DFT results

Crystal	Space group	Method	Result
lanthanum rhodate	Pnma, No. 62	the study of doping limits (r²SCAN, against HSE06's band edges)	n-type doping limit below the CBM 0.45 eV; VBM-referenced Fermi energy at the hole-doping limit -1.36 eV
SbB3Se6	P-1	the study of doping limits (r²SCAN+rVV10, against HSE06's band edges)	n-type doping limit below the CBM 0.78 eV
tungsten sulfoselenide	Pnma, No. 62	the study of doping limits (r²SCAN+rVV10, against HSE06's band edges)	n-type doping limit below the CBM -1.01 eV; VBM-referenced Fermi energy at the hole-doping limit -1.99 eV
tribarium silicate	I4/mcm, No. 140	the study of doping limits (r²SCAN, against HSE06's band edges)	n-type doping limit below the CBM 0.72 eV; VBM-referenced Fermi energy at the hole-doping limit 0.56 eV
ordered MgSn0.5Ge0.5P2	I-4, No. 82	the study of doping limits (r²SCAN, against HSE06's band edges)	n-type doping limit below the CBM 0.40 eV; VBM-referenced Fermi energy at the hole-doping limit 0.65 eV
Li6LaYAs4	P-3m1, No. 164	the study of doping limits (r²SCAN, against HSE06's band edges)	n-type doping limit below the CBM -0.59 eV
MgGa3SnP5	P1, No. 1	the study of doping limits (r²SCAN, against HSE06's band edges)	n-type doping limit below the CBM 0.74 eV; VBM-referenced Fermi energy at the hole-doping limit 0.70 eV; doping limit (lesser of n-type and p-type) 0.70 eV
Cu2MgSnSe4	I-4	the study of doping limits (r²SCAN, against HSE06's band edges)	n-type doping limit below the CBM 0.26 eV; VBM-referenced Fermi energy at the hole-doping limit 0.24 eV
zinc oxide	F-43m, No. 216	the study of doping limits (r²SCAN, against HSE06's band edges)	n-type doping limit below the CBM -2.05 eV; VBM-referenced Fermi energy at the hole-doping limit -0.01 eV
4H-indium nitride	P6_3mc, No. 186	the study of doping limits (r²SCAN+rVV10, against HSE06's band edges)	n-type doping limit below the CBM -3.02 eV; VBM-referenced Fermi energy at the hole-doping limit 0.05 eV
Al2(CN2)3	R-3c, No. 167	the study of doping limits (r²SCAN, against HSE06's band edges)	n-type doping limit below the CBM 0.47 eV; VBM-referenced Fermi energy at the hole-doping limit 1.03 eV
AgCuZrTe3	C2/m, No. 12	the study of doping limits (r²SCAN+rVV10, against HSE06's band edges)	n-type doping limit below the CBM 0.20 eV; VBM-referenced Fermi energy at the hole-doping limit -0.17 eV
ordered Cd0.25Zn0.75O	Cmcm, No. 63	the study of doping limits (r²SCAN, against HSE06's band edges)	n-type doping limit below the CBM -1.54 eV
silver tantalate	R-3c, No. 167	the study of doping limits (r²SCAN, against HSE06's band edges)	n-type doping limit below the CBM 1.73 eV
In2AlP3	I-4m2, No. 119	the study of doping limits (r²SCAN, against HSE06's band edges)	n-type doping limit below the CBM -0.31 eV; VBM-referenced Fermi energy at the hole-doping limit -0.21 eV; doping limit (lesser of n-type and p-type) -0.31 eV
alpha-silicon nitride	-	the study of doping limits (r²SCAN, against HSE06's band edges)	n-type doping limit below the CBM 0.68 eV; VBM-referenced Fermi energy at the hole-doping limit -0.29 eV
K27Li5Si32	R3, No. 146	the study of doping limits (r²SCAN, against HSE06's band edges)	n-type doping limit below the CBM 1.06 eV; VBM-referenced Fermi energy at the hole-doping limit 1.33 eV; doping limit (lesser of n-type and p-type) 1.06 eV
CsLa2SbTe2	P-3m1, No. 164	the study of doping limits (r²SCAN+rVV10, against HSE06's band edges)	n-type doping limit below the CBM -0.58 eV
Sc(SH)S	I4_1md, No. 109	the study of doping limits (r²SCAN, against HSE06's band edges)	n-type doping limit below the CBM 1.20 eV
Rb2KInSb2	Ibam, No. 72	the study of doping limits (r²SCAN, against HSE06's band edges)	n-type doping limit below the CBM -0.23 eV
KScSe2	P6_3/mmc, No. 194	the study of doping limits (r²SCAN, against HSE06's band edges)	n-type doping limit below the CBM -0.77 eV; VBM-referenced Fermi energy at the hole-doping limit -0.55 eV; larger of the n-type and p-type doping limits -0.55 eV
In2(CN2)3	R-3c	the study of doping limits (r²SCAN, against HSE06's band edges)	n-type doping limit below the CBM -0.36 eV; VBM-referenced Fermi energy at the hole-doping limit 1.38 eV